Relaxed structures from a DFT study of interstitial N at the C core of the basal 90° Shockley partial in SiC (P63mc)

They can include metastable forms and reference structures, such as a clean host or a free molecule. Learned potentials proposed many of the starting structures, and made any amorphous part.

The defect in the dipole's cell (C448NSi448, charge +1), relaxed in r2SCAN:
897
Lattice="19.5527 -20.1928 -1.5565 17.7566 20.1928 1.5522 0 0 12.3107" pbc="T T T"
Si 8.99 -2.405 -0.121
C 17.572 -17.965 -0.018
Si 19.359 -17.339 -0.015
C 19.449 -15.447 -0.014
Si 15.935 -14.796 -0.012
Si 21.235 -14.818 -0.016
C 15.969 -12.906 -0.012
C 21.281 -12.918 -0.016
Si 14.205 -12.278 -0.011
Si 19.509 -12.286 -0.014
Si 24.85 -12.306 -0.023
C 14.206 -10.404 -0.01
C 19.521 -10.395 -0.012
C 24.865 -10.397 -0.016
Si 12.432 -9.796 -0.009
Si 17.743 -9.766 -0.01
Si 23.083 -9.754 -0.013
Si 28.433 -9.762 -0.017
C 12.418 -7.923 -0.01
C 17.724 -7.874 -0.009
C 23.077 -7.845 -0.01
C 28.442 -7.834 -0.01
Si 8.888 -7.36 -0.024
Si 14.178 -7.289 -0.007
Si 19.493 -7.241 -0.009
Si 24.859 -7.198 -0.009
Si 30.235 -7.208 -0.017
C 8.898 -5.511 -0.043
C 14.14 -5.411 -0.001
C 19.441 -5.351 -0.007
C 24.831 -5.287 -0.003
C 30.261 -5.291 -0.021
Si 10.658 -4.902 -0.005
Si 5.408 -4.811 -0.013
Si 15.885 -4.752 -0.002
Si 21.206 -4.706 -0.009
Si 32.08 -4.691 -0.012
Si 26.62 -4.619 0.031
C 10.668 -3.071 0.012
C 5.49 -2.923 -0.014
C 15.786 -2.86 0.005
C 21.09 -2.811 -0.011
C 32.161 -2.786 -0.018
Si 14.006 -2.258 0.011
Si 3.785 -2.236 0.012
Si 19.273 -2.198 -0.006
Si 24.644 -2.115 0.012
Si 30.373 -2.109 -0.03
C 13.791 -0.371 0.029
C 19.059 -0.313 -0.005
C 36.004 -0.304 -0.009
C 26.565 -2.685 0.091
C 4.035 -0.342 0.067
Si 11.999 0.221 0.077
Si 5.896 0.253 0.13
Si 27.168 0.538 0.371
Si 9.437 0.204 1.252
C 8.069 -3.038 1.395
Si 25.078 0.536 1.404
C 8.971 2.096 1.42
C 20.219 -17.978 1.526
Si 22.022 -17.353 1.525
C 22.112 -15.46 1.523
C 16.803 -15.433 1.525
Si 18.579 -14.807 1.524
Si 23.909 -14.84 1.514
C 13.325 -12.884 1.529
C 18.622 -12.912 1.525
C 23.95 -12.934 1.517
Si 16.855 -12.282 1.526
Si 22.174 -12.291 1.523
C 11.55 -10.412 1.531
C 16.861 -10.399 1.528
C 22.19 -10.393 1.526
C 27.539 -10.41 1.521
Si 9.775 -9.81 1.53
Si 15.087 -9.78 1.529
Si 20.408 -9.761 1.528
Si 25.76 -9.754 1.524
C 9.769 -7.944 1.522
C 15.068 -7.897 1.53
C 20.394 -7.862 1.53
C 25.763 -7.833 1.529
Si 11.537 -7.333 1.534
Si 16.83 -7.26 1.531
Si 22.169 -7.225 1.529
Si 27.549 -7.189 1.534
C 6.257 -5.455 1.523
C 11.519 -5.472 1.541
C 16.781 -5.374 1.534
C 22.122 -5.331 1.531
C 27.558 -5.27 1.546
Si 8.032 -4.886 1.476
Si 13.254 -4.794 1.537
Si 18.535 -4.728 1.533
Si 23.895 -4.676 1.534
Si 29.385 -4.657 1.532
C 2.886 -2.869 1.54
C 13.183 -2.902 1.549
C 18.423 -2.834 1.535
C 23.778 -2.781 1.536
C 29.454 -2.76 1.533
Si 6.371 -2.36 1.531
Si 11.416 -2.317 1.541
Si 16.625 -2.219 1.542
Si 21.943 -2.175 1.533
Si 33.113 -2.175 1.525
C 1.332 -0.316 1.546
C 21.694 -0.292 1.53
C 33.353 -0.282 1.498
Si 19.897 0.329 1.539
Si 35.15 0.336 1.519
Si 29.922 0.394 1.524
C 3.341 2.198 1.544
C 14.386 2.176 1.548
C 19.725 2.221 1.541
Si 5.166 2.807 1.538
Si 10.758 2.759 1.517
Si 16.158 2.822 1.544
Si 21.469 2.867 1.54
Si 31.853 2.893 1.543
C 5.241 4.703 1.531
C 10.688 4.658 1.53
C 16.068 4.712 1.542
C 21.395 4.752 1.546
C 31.918 4.779 1.543
Si 7.049 5.313 1.505
Si 12.471 5.316 1.538
Si 17.839 5.356 1.543
Si 28.424 5.458 1.549
C 7.075 7.23 1.524
C 12.443 7.224 1.54
C 17.798 7.252 1.543
C 23.118 7.287 1.549
C 28.425 7.323 1.545
Si 10.654 7.853 1.536
Si 16.013 7.87 1.543
Si 21.342 7.889 1.546
C 10.657 9.769 1.541
C 16.007 9.764 1.544
C 21.33 9.769 1.544
C 26.645 9.779 1.543
Si 14.229 10.4 1.543
Si 19.558 10.397 1.544
Si 24.868 10.384 1.544
C 14.252 12.307 1.546
C 19.573 12.289 1.545
C 24.868 12.255 1.54
Si 16.04 12.928 1.546
Si 21.347 12.9 1.545
C 16.096 14.823 1.548
C 21.391 14.784 1.545
Si 17.89 15.449 1.549
Si 27.661 -2.094 1.607
C 11.186 -0.426 1.611
C 16.405 -0.333 1.555
Si 3.132 0.308 1.562
Si 14.591 0.283 1.578
C 30.079 2.288 1.558
C 24.909 2.388 1.552
Si 26.66 2.992 1.603
C 26.663 4.849 1.575
Si 23.146 5.406 1.552
Si 26.651 7.916 1.551
C 18.003 17.346 1.553
Si 16.251 17.994 1.55
C 6.738 -0.522 1.741
C 28.153 -0.24 1.737
C 8.259 -0.527 2.46
Si 8.813 -2.356 2.924
C 8.883 -5.48 3.036
Si 24.684 -2.119 3.045
C 30.816 -0.25 3.014
C 24.41 -0.236 3.001
Si 22.555 0.361 3.049
Si 7.932 2.734 2.964
C 7.948 4.648 3.022
C 17.568 -17.965 3.063
Si 19.356 -17.339 3.064
C 19.447 -15.447 3.064
Si 15.946 -14.783 3.066
Si 21.234 -14.818 3.061
C 15.976 -12.898 3.067
C 21.28 -12.918 3.062
Si 14.208 -12.279 3.069
Si 19.508 -12.287 3.065
Si 24.852 -12.308 3.056
C 14.208 -10.407 3.069
C 19.521 -10.396 3.067
C 24.867 -10.399 3.062
Si 12.434 -9.799 3.069
Si 17.743 -9.768 3.068
Si 23.084 -9.755 3.065
Si 28.432 -9.762 3.064
C 12.423 -7.931 3.067
C 17.724 -7.876 3.07
C 23.078 -7.845 3.068
C 28.442 -7.834 3.074
Si 8.886 -7.342 3.056
Si 14.181 -7.29 3.067
Si 19.493 -7.243 3.069
Si 24.86 -7.199 3.068
Si 30.235 -7.208 3.075
C 14.144 -5.413 3.068
C 19.44 -5.353 3.072
C 24.834 -5.29 3.069
C 30.263 -5.291 3.084
Si 5.408 -4.816 3.069
Si 10.625 -4.839 3.057
Si 15.886 -4.751 3.073
Si 21.204 -4.708 3.071
Si 32.087 -4.699 3.074
Si 26.623 -4.621 3.075
C 5.493 -2.936 3.077
C 10.58 -2.943 3.063
C 15.788 -2.857 3.078
C 21.086 -2.816 3.071
C 32.181 -2.804 3.077
C 26.572 -2.689 3.079
Si 14.005 -2.253 3.086
Si 3.778 -2.245 3.078
Si 19.272 -2.2 3.075
Si 30.41 -2.113 3.069
C 13.736 -0.369 3.135
C 3.961 -0.346 3.1
C 19.052 -0.316 3.072
C 35.987 -0.302 3.069
Si 5.753 0.246 3.124
Si 0.481 0.324 3.083
Si 17.257 0.31 3.084
Si 32.558 0.36 3.05
C 6.057 2.137 3.056
C 11.671 2.117 3.084
C 17.072 2.204 3.082
C 22.353 2.248 3.082
C 32.706 2.254 3.075
C 27.524 2.377 3.149
Si 13.461 2.784 3.088
Si 18.827 2.844 3.079
Si 24.069 2.931 3.102
Si 34.478 2.871 3.074
Si 29.274 2.998 3.093
C 13.379 4.68 3.08
C 18.741 4.731 3.081
C 24.029 4.804 3.102
C 29.298 4.851 3.083
Si 9.757 5.281 3.062
Si 15.159 5.336 3.082
Si 20.501 5.376 3.083
Si 25.781 5.446 3.109
Si 31.068 5.435 3.082
C 9.756 7.206 3.074
C 15.122 7.238 3.082
C 20.463 7.265 3.084
C 25.769 7.314 3.094
Si 7.976 7.864 3.067
Si 13.333 7.859 3.081
Si 18.683 7.879 3.083
Si 23.994 7.906 3.088
Si 29.31 7.916 3.085
C 13.332 9.765 3.083
C 18.673 9.767 3.083
C 23.984 9.774 3.083
Si 11.553 10.417 3.081
Si 16.898 10.398 3.083
Si 22.211 10.392 3.083
C 11.569 12.34 3.084
C 16.919 12.297 3.085
C 22.218 12.273 3.083
Si 13.366 12.949 3.084
Si 18.699 12.918 3.085
Si 23.99 12.868 3.079
C 13.411 14.849 3.085
C 18.753 14.808 3.087
Si 20.536 15.428 3.086
Si 15.22 15.465 3.086
C 15.326 17.364 3.086
Si 18.905 17.98 3.093
Si 11.88 0.217 3.175
Si 27.872 0.564 3.443
Si 8.331 0.228 4.234
C 8.059 -2.996 4.518
Si 29.966 0.54 4.472
C 8.78 2.09 4.492
C 20.221 -17.978 4.602
Si 22.022 -17.353 4.601
C 22.113 -15.461 4.599
C 16.801 -15.435 4.604
Si 18.579 -14.809 4.604
Si 23.91 -14.843 4.591
C 13.321 -12.89 4.608
C 18.622 -12.913 4.604
C 23.951 -12.937 4.595
Si 16.855 -12.282 4.606
Si 22.175 -12.292 4.6
C 11.55 -10.41 4.607
C 16.861 -10.399 4.608
C 22.191 -10.394 4.603
C 27.538 -10.414 4.599
Si 9.774 -9.806 4.606
Si 15.087 -9.778 4.607
Si 20.409 -9.76 4.605
Si 25.76 -9.754 4.602
C 9.768 -7.938 4.596
C 15.068 -7.894 4.608
C 20.395 -7.86 4.608
C 25.762 -7.832 4.607
Si 11.535 -7.327 4.596
Si 16.83 -7.259 4.609
Si 22.172 -7.223 4.607
Si 27.545 -7.18 4.613
C 6.26 -5.451 4.604
C 11.517 -5.461 4.588
C 16.78 -5.374 4.611
C 22.129 -5.326 4.609
C 27.535 -5.246 4.625
Si 8.025 -4.862 4.569
Si 13.264 -4.808 4.606
Si 18.534 -4.728 4.611
Si 23.906 -4.669 4.607
Si 29.339 -4.606 4.609
C 2.887 -2.864 4.618
C 13.207 -2.93 4.611
C 18.421 -2.835 4.614
C 23.812 -2.766 4.599
C 29.337 -2.632 4.605
Si 11.451 -2.378 4.612
Si 6.377 -2.29 4.604
Si 16.626 -2.22 4.618
Si 21.954 -2.172 4.604
Si 33.124 -2.176 4.608
C 1.333 -0.315 4.626
C 16.42 -0.334 4.625
C 21.695 -0.292 4.58
C 33.355 -0.283 4.605
Si 3.132 0.307 4.637
Si 14.62 0.284 4.637
Si 19.896 0.328 4.603
Si 35.149 0.337 4.614
Si 25.118 0.387 4.6
C 3.348 2.196 4.62
C 14.4 2.176 4.624
C 19.72 2.221 4.617
C 24.956 2.286 4.633
C 30.137 2.39 4.621
Si 10.685 2.685 4.589
Si 5.176 2.802 4.605
Si 16.166 2.824 4.622
Si 21.463 2.867 4.618
Si 31.887 2.936 4.617
C 10.652 4.615 4.607
C 5.245 4.697 4.606
C 16.072 4.713 4.62
C 21.392 4.753 4.622
C 31.938 4.808 4.619
Si 7.055 5.3 4.582
Si 12.452 5.294 4.614
Si 17.841 5.357 4.621
Si 23.14 5.419 4.629
Si 28.424 5.447 4.632
C 7.077 7.222 4.603
C 12.434 7.212 4.617
C 17.799 7.252 4.622
C 23.114 7.294 4.627
C 28.425 7.316 4.625
Si 10.652 7.852 4.614
Si 16.014 7.87 4.621
Si 21.339 7.892 4.624
Si 26.651 7.915 4.63
C 10.657 9.769 4.618
C 16.007 9.764 4.622
C 21.328 9.771 4.623
C 26.644 9.778 4.622
Si 14.229 10.402 4.621
Si 19.557 10.397 4.623
Si 24.869 10.387 4.622
C 14.251 12.309 4.623
C 19.572 12.289 4.624
C 24.869 12.26 4.618
Si 16.04 12.929 4.624
Si 21.346 12.899 4.622
C 16.095 14.824 4.625
C 21.389 14.782 4.624
Si 17.889 15.45 4.626
C 18 17.349 4.629
Si 16.246 17.994 4.627
Si 27.38 -2.065 4.674
C 6.591 -0.395 4.669
Si 26.666 2.974 4.676
C 26.66 4.835 4.65
C 11.1 -0.543 4.772
C 26.893 -0.233 4.799
C 9.584 -0.541 5.337
Si 9.012 -2.361 5.958
C 17.573 -17.966 6.139
Si 19.361 -17.34 6.142
C 19.451 -15.449 6.142
Si 15.935 -14.796 6.143
Si 21.237 -14.821 6.14
C 15.969 -12.906 6.144
C 21.282 -12.92 6.14
Si 14.205 -12.277 6.145
Si 19.51 -12.287 6.142
Si 24.851 -12.31 6.134
C 14.206 -10.403 6.145
C 19.522 -10.396 6.144
C 24.866 -10.4 6.14
Si 12.432 -9.794 6.144
Si 17.744 -9.767 6.145
Si 23.084 -9.755 6.142
Si 28.433 -9.763 6.139
C 12.417 -7.92 6.14
C 17.724 -7.874 6.147
C 23.078 -7.846 6.146
C 28.442 -7.835 6.146
Si 8.886 -7.342 6.132
Si 14.178 -7.289 6.147
Si 19.493 -7.242 6.147
Si 24.859 -7.199 6.147
Si 30.234 -7.208 6.138
C 8.894 -5.481 6.111
C 19.441 -5.352 6.149
C 30.261 -5.291 6.134
Si 10.658 -4.889 6.139
Si 5.412 -4.803 6.139
Si 21.206 -4.706 6.148
Si 32.08 -4.691 6.143
C 10.671 -3.055 6.139
C 5.496 -2.901 6.142
C 21.091 -2.811 6.145
C 32.162 -2.785 6.138
Si 30.373 -2.109 6.126
C 24.234 -0.261 6.104
C 36.002 -0.304 6.147
C 30.638 -0.217 6.079
Si 22.491 0.352 6.13
Si 32.49 0.37 6.123
C 11.679 2.102 6.139
Si 7.919 2.727 6.07
C 7.948 4.64 6.122
Si 9.754 5.277 6.14
Si 7.976 7.861 6.146
C 14.14 -5.411 6.15
C 24.831 -5.287 6.152
Si 15.886 -4.753 6.151
Si 26.62 -4.619 6.186
C 15.787 -2.862 6.157
C 26.565 -2.685 6.247
Si 14.008 -2.265 6.158
Si 3.774 -2.23 6.157
Si 19.273 -2.198 6.152
Si 24.644 -2.115 6.168
C 13.809 -0.377 6.18
C 3.988 -0.334 6.185
C 19.06 -0.313 6.155
Si 12.031 0.206 6.198
Si 0.484 0.324 6.161
Si 5.797 0.278 6.175
Si 17.249 0.31 6.168
C 6.06 2.154 6.158
C 17.069 2.202 6.164
C 22.345 2.247 6.152
C 32.694 2.255 6.154
C 27.512 2.355 6.228
Si 13.467 2.788 6.152
Si 18.827 2.841 6.16
Si 24.064 2.936 6.155
Si 29.265 2.947 6.176
Si 34.475 2.868 6.156
C 13.378 4.68 6.154
C 18.74 4.73 6.16
C 24.026 4.806 6.16
C 29.291 4.82 6.169
Si 15.16 5.335 6.157
Si 20.501 5.375 6.162
Si 25.781 5.444 6.182
Si 31.061 5.424 6.16
C 9.756 7.203 6.151
C 15.122 7.237 6.158
C 20.463 7.265 6.163
C 25.768 7.313 6.17
Si 13.333 7.856 6.156
Si 18.683 7.879 6.162
Si 23.994 7.906 6.166
Si 29.309 7.919 6.162
C 13.333 9.761 6.158
C 18.673 9.767 6.162
C 23.985 9.776 6.162
Si 11.555 10.411 6.158
Si 16.898 10.398 6.161
Si 22.212 10.394 6.161
C 11.574 12.328 6.163
C 16.919 12.298 6.163
C 22.22 12.276 6.161
Si 13.369 12.946 6.164
Si 18.7 12.919 6.162
Si 23.993 12.871 6.158
C 13.417 14.846 6.167
C 18.754 14.81 6.165
Si 20.537 15.431 6.163
Si 15.223 15.465 6.166
C 15.332 17.363 6.168
Si 18.903 17.981 6.17
Si 27.168 0.538 6.526
Si 9.478 0.244 7.052
Si 8.051 -4.842 7.634
C 8.117 -2.937 7.578
Si 25.078 0.536 7.56
C 8.949 2.074 7.554
C 20.223 -17.979 7.685
Si 22.027 -17.357 7.687
C 22.114 -15.464 7.68
C 16.803 -15.433 7.681
Si 18.579 -14.807 7.68
Si 23.912 -14.847 7.673
C 13.324 -12.883 7.684
C 18.622 -12.912 7.68
C 23.951 -12.939 7.674
Si 16.855 -12.282 7.682
Si 22.175 -12.293 7.679
C 11.549 -10.409 7.685
C 16.861 -10.399 7.683
C 22.191 -10.394 7.681
C 27.54 -10.413 7.677
Si 9.774 -9.805 7.683
Si 15.086 -9.779 7.685
Si 20.409 -9.762 7.683
Si 25.761 -9.755 7.679
C 9.768 -7.937 7.674
C 15.067 -7.896 7.685
C 20.394 -7.862 7.686
C 25.763 -7.834 7.684
Si 11.538 -7.332 7.684
Si 16.829 -7.259 7.687
Si 22.17 -7.226 7.685
Si 27.55 -7.189 7.689
C 11.521 -5.471 7.686
C 6.275 -5.424 7.678
C 16.779 -5.373 7.69
C 22.122 -5.331 7.687
C 27.558 -5.27 7.702
Si 13.255 -4.794 7.687
Si 18.533 -4.727 7.689
Si 23.895 -4.676 7.689
Si 29.384 -4.657 7.688
C 2.89 -2.862 7.696
C 13.179 -2.902 7.695
C 18.418 -2.834 7.691
C 23.778 -2.782 7.691
C 29.454 -2.76 7.688
Si 6.372 -2.359 7.684
Si 11.409 -2.327 7.677
Si 16.619 -2.219 7.699
Si 21.943 -2.175 7.689
Si 33.113 -2.175 7.681
C 11.121 -0.441 7.7
C 1.331 -0.315 7.702
C 16.395 -0.334 7.716
C 21.695 -0.292 7.687
C 33.355 -0.282 7.654
Si 3.126 0.311 7.711
Si 14.575 0.278 7.742
Si 19.897 0.329 7.697
Si 35.153 0.336 7.677
Si 29.922 0.394 7.679
C 3.339 2.197 7.699
C 14.379 2.171 7.705
C 19.725 2.221 7.698
C 30.08 2.288 7.713
C 24.909 2.388 7.707
Si 10.757 2.747 7.676
Si 5.16 2.805 7.689
Si 16.155 2.819 7.701
Si 21.469 2.867 7.696
Si 31.853 2.893 7.698
C 10.679 4.646 7.683
C 5.241 4.698 7.687
C 16.065 4.709 7.698
C 21.395 4.752 7.701
C 26.663 4.849 7.73
C 31.918 4.779 7.698
Si 7.05 5.303 7.663
Si 12.467 5.308 7.693
Si 17.838 5.355 7.698
Si 23.146 5.406 7.708
Si 28.424 5.458 7.704
C 7.076 7.223 7.682
C 12.44 7.218 7.695
C 17.797 7.251 7.699
C 23.118 7.287 7.705
C 28.424 7.324 7.7
Si 10.652 7.849 7.692
Si 16.012 7.868 7.699
Si 21.342 7.891 7.702
Si 26.65 7.918 7.706
C 10.657 9.767 7.696
C 16.007 9.763 7.7
C 21.331 9.772 7.701
C 26.644 9.781 7.699
Si 14.229 10.4 7.699
Si 19.559 10.399 7.7
Si 24.869 10.389 7.7
C 14.252 12.306 7.702
C 19.576 12.292 7.701
C 24.87 12.263 7.696
Si 16.04 12.929 7.702
Si 21.35 12.904 7.699
C 16.096 14.823 7.704
C 21.395 14.792 7.701
Si 17.89 15.45 7.705
C 18.003 17.347 7.709
Si 16.251 17.994 7.706
Si 27.661 -2.094 7.763
C 6.588 -0.409 7.768
Si 26.66 2.992 7.758
C 7.999 -0.351 7.949
C 28.153 -0.24 7.893
N 8.625 -0.669 9.147
Si 7.925 2.703 9.14
C 17.568 -17.965 9.218
Si 19.357 -17.339 9.221
C 19.447 -15.447 9.219
Si 15.946 -14.782 9.221
Si 21.234 -14.819 9.218
C 15.976 -12.898 9.222
C 21.28 -12.919 9.217
Si 14.208 -12.279 9.224
Si 19.508 -12.287 9.22
Si 24.853 -12.311 9.211
C 14.208 -10.406 9.224
C 19.521 -10.396 9.222
C 24.867 -10.401 9.218
Si 12.435 -9.799 9.223
Si 17.743 -9.768 9.223
Si 23.085 -9.756 9.22
Si 28.433 -9.762 9.219
C 12.423 -7.93 9.22
C 17.723 -7.876 9.225
C 23.078 -7.846 9.223
C 28.442 -7.834 9.228
Si 8.888 -7.336 9.208
Si 14.179 -7.288 9.223
Si 19.492 -7.242 9.225
Si 24.86 -7.2 9.223
Si 30.235 -7.208 9.23
C 8.892 -5.465 9.192
C 14.14 -5.41 9.224
C 19.439 -5.353 9.227
C 24.834 -5.29 9.224
C 30.263 -5.291 9.239
Si 10.652 -4.86 9.219
Si 5.417 -4.805 9.226
Si 15.882 -4.749 9.229
Si 21.203 -4.708 9.226
Si 32.087 -4.699 9.229
Si 26.623 -4.622 9.231
C 10.64 -2.98 9.232
C 5.51 -2.906 9.234
C 15.774 -2.855 9.234
C 21.084 -2.816 9.226
C 32.181 -2.804 9.233
C 26.573 -2.689 9.234
Si 8.91 -2.426 9.181
Si 13.984 -2.253 9.243
Si 3.777 -2.24 9.238
Si 19.269 -2.199 9.23
Si 24.685 -2.119 9.2
Si 30.411 -2.113 9.225
C 19.048 -0.315 9.229
C 30.816 -0.25 9.169
C 35.993 -0.302 9.228
C 24.411 -0.236 9.157
Si 0.49 0.323 9.245
Si 17.25 0.31 9.242
Si 22.556 0.361 9.205
Si 32.558 0.36 9.206
C 6.052 2.132 9.215
C 11.649 2.105 9.24
C 17.07 2.203 9.237
C 22.354 2.248 9.237
C 32.706 2.254 9.231
Si 13.451 2.773 9.244
Si 18.826 2.844 9.234
Si 34.479 2.871 9.229
Si 29.273 2.999 9.248
C 7.951 4.622 9.181
C 13.371 4.671 9.235
C 18.74 4.731 9.236
C 29.297 4.852 9.239
Si 9.756 5.271 9.221
Si 15.155 5.331 9.237
Si 20.5 5.376 9.239
Si 31.067 5.436 9.237
C 9.755 7.198 9.229
C 15.119 7.235 9.237
C 20.463 7.266 9.239
C 25.769 7.315 9.249
Si 7.977 7.86 9.224
Si 13.331 7.856 9.237
Si 18.683 7.879 9.238
Si 23.994 7.908 9.243
Si 29.309 7.918 9.239
C 13.331 9.763 9.238
C 18.673 9.768 9.238
C 23.985 9.778 9.238
Si 11.553 10.416 9.236
Si 16.899 10.399 9.238
Si 22.215 10.398 9.239
C 11.569 12.34 9.24
C 16.921 12.298 9.24
C 22.225 12.285 9.238
Si 13.366 12.949 9.239
Si 18.701 12.92 9.24
Si 24 12.883 9.234
C 13.412 14.849 9.24
C 18.756 14.812 9.243
Si 20.539 15.433 9.241
Si 15.22 15.466 9.242
C 15.326 17.365 9.243
Si 18.904 17.981 9.249
C 13.676 -0.373 9.288
C 3.959 -0.344 9.258
Si 11.776 0.203 9.327
Si 5.73 0.261 9.323
C 27.524 2.378 9.304
Si 24.07 2.931 9.257
C 24.029 4.804 9.257
Si 25.781 5.447 9.264
Si 27.872 0.565 9.598
Si 8.35 0.187 10.649
Si 29.966 0.54 10.627
Si 23.911 -14.844 10.748
C 23.95 -12.937 10.749
C 9.769 -7.943 10.747
Si 8.031 -4.88 10.74
C 8.073 -3.017 10.709
C 21.695 -0.292 10.735
C 8.786 2.047 10.669
Si 7.058 5.291 10.743
C 20.222 -17.977 10.758
Si 22.024 -17.354 10.761
C 22.113 -15.461 10.754
C 16.8 -15.435 10.759
Si 18.578 -14.808 10.759
C 13.322 -12.89 10.763
C 18.621 -12.913 10.759
Si 16.855 -12.282 10.762
Si 22.175 -12.292 10.755
C 11.551 -10.41 10.762
C 16.861 -10.399 10.763
C 22.191 -10.394 10.758
C 27.538 -10.413 10.753
Si 9.775 -9.809 10.758
Si 15.086 -9.777 10.763
Si 20.409 -9.76 10.76
Si 25.76 -9.753 10.757
C 15.066 -7.893 10.763
C 20.395 -7.86 10.763
C 25.762 -7.831 10.762
Si 11.538 -7.335 10.755
Si 16.828 -7.258 10.764
Si 22.172 -7.223 10.762
Si 27.545 -7.18 10.768
C 6.262 -5.452 10.758
C 11.523 -5.473 10.754
C 16.777 -5.373 10.767
C 22.129 -5.326 10.764
C 27.535 -5.246 10.78
Si 13.262 -4.806 10.768
Si 18.532 -4.727 10.766
Si 23.906 -4.669 10.762
Si 29.339 -4.606 10.764
C 2.891 -2.861 10.776
C 13.2 -2.923 10.781
C 18.416 -2.834 10.768
C 23.812 -2.766 10.754
C 29.337 -2.632 10.76
Si 11.439 -2.378 10.809
Si 6.388 -2.293 10.783
Si 16.617 -2.219 10.773
Si 21.954 -2.172 10.758
Si 33.124 -2.176 10.763
Si 27.38 -2.065 10.829
C 1.35 -0.316 10.791
C 16.401 -0.333 10.776
C 33.356 -0.283 10.761
Si 3.159 0.303 10.82
Si 14.588 0.281 10.79
Si 19.896 0.328 10.756
Si 35.151 0.337 10.77
Si 25.118 0.388 10.756
C 3.357 2.191 10.785
C 14.395 2.174 10.776
C 19.72 2.221 10.772
C 24.956 2.286 10.789
C 30.137 2.39 10.776
Si 10.686 2.674 10.761
Si 5.186 2.791 10.784
Si 16.162 2.822 10.775
Si 21.463 2.867 10.773
Si 31.887 2.936 10.772
Si 26.667 2.974 10.831
C 10.65 4.607 10.766
C 5.25 4.689 10.767
C 16.07 4.711 10.774
C 21.392 4.753 10.777
C 26.661 4.835 10.806
C 31.938 4.808 10.774
Si 12.451 5.29 10.772
Si 17.84 5.356 10.775
Si 23.14 5.419 10.784
Si 28.424 5.448 10.787
C 7.079 7.216 10.757
C 12.433 7.209 10.773
C 17.798 7.252 10.776
C 23.114 7.295 10.781
C 28.425 7.317 10.78
Si 10.651 7.851 10.769
Si 16.013 7.869 10.775
Si 21.34 7.894 10.778
Si 26.651 7.916 10.784
C 10.657 9.768 10.773
C 16.007 9.764 10.776
C 21.329 9.774 10.776
C 26.644 9.779 10.775
Si 14.229 10.402 10.775
Si 19.558 10.4 10.777
Si 24.87 10.39 10.776
C 14.252 12.309 10.778
C 19.576 12.293 10.778
C 24.872 12.266 10.772
Si 16.04 12.93 10.778
Si 21.351 12.905 10.778
C 16.096 14.824 10.78
C 21.397 14.793 10.779
Si 17.89 15.451 10.782
C 18.002 17.35 10.786
Si 16.248 17.994 10.783
C 6.575 -0.387 10.855
C 11.015 -0.55 11.015
C 26.893 -0.233 10.955
C 9.493 -0.577 11.798
C 30.638 -0.217 12.234
C 24.234 -0.261 12.259
Si 0.487 0.325 12.318
Si 17.246 0.31 12.317
Si 22.491 0.352 12.285
Si 32.49 0.37 12.278
C 6.086 2.145 12.338
C 11.69 2.113 12.299
C 17.068 2.203 12.316
C 22.345 2.248 12.307
C 32.693 2.256 12.309
Si 7.944 2.723 12.259
Si 13.469 2.791 12.308
Si 18.826 2.841 12.313
Si 24.064 2.936 12.311
Si 29.265 2.947 12.331
Si 34.474 2.868 12.31
C 7.954 4.64 12.28
C 13.381 4.684 12.31
C 18.74 4.73 12.315
C 24.026 4.806 12.315
C 29.291 4.82 12.324
Si 9.758 5.28 12.3
Si 15.161 5.337 12.312
Si 20.501 5.375 12.316
Si 25.781 5.444 12.337
Si 31.061 5.424 12.315
C 9.757 7.206 12.306
C 15.123 7.238 12.313
C 20.463 7.265 12.317
C 25.769 7.313 12.325
Si 7.977 7.862 12.3
Si 13.334 7.857 12.31
Si 18.683 7.879 12.316
Si 23.994 7.906 12.32
Si 29.31 7.919 12.317
C 13.333 9.762 12.312
C 18.673 9.767 12.315
C 23.985 9.776 12.315
Si 11.555 10.412 12.313
Si 16.898 10.399 12.315
Si 22.212 10.393 12.316
C 11.575 12.329 12.317
C 16.92 12.298 12.317
C 22.22 12.276 12.316
Si 13.369 12.946 12.319
Si 18.7 12.92 12.318
Si 23.993 12.869 12.313
C 13.417 14.846 12.322
C 18.755 14.811 12.319
Si 20.539 15.433 12.321
Si 15.223 15.465 12.321
C 15.333 17.363 12.323
Si 18.907 17.981 12.328
C 27.512 2.355 12.383
